Computed values

SiO2/Si(001) (model 3), Si atom (bonded to 3 Si at 2.30 to 2.42 Å; 2.5 Å from the defect's centre; 2.3 Å into the Si from the interface) at a Si vacancy with added 2 H (charge -1; spin moment 1 μB; 3.4 Å into the Si from the interface) in a stack by PBEsol ΔSCF on HSE06 geometries (remark: atoms' shifts narrowly missed their lab check; one small model of the interface; the mean of any spin-split line; the frozen core made Si's shifts 12% too large in test molecules) => core-level Si 2p binding-energy shift (relative to the mean line inside the Si without the defect) -0.96 eV